First-principles data

Calculations on gaseous AlH2(nPr) (name: dihydrido(propyl)aluminium) with CCSD(T)//ωB97X-D3(BJ) yield a vertical ionization energy of 9.84 eV and an adiabatic ionization energy of 8.80 eV.
Calculations on N_O in normal spinel magnesium aluminium oxide with DD-RSH-CAM yield a distance from the N atom to its nearest neighbour, O (charge +2) of 1.41 Å, a displacement of the N atom from the lattice site (charge +2) of 0.94 Å, a distance from the N atom to its nearest neighbour, Mg (charge +1) of 2.00 Å, a displacement of the N atom from the lattice site (charge +1) of 0.31 Å, a distance from the N atom to its nearest neighbour, Al (charge 0) of 1.94 Å and a displacement of the N atom from the lattice site (charge 0) of 0.02 Å.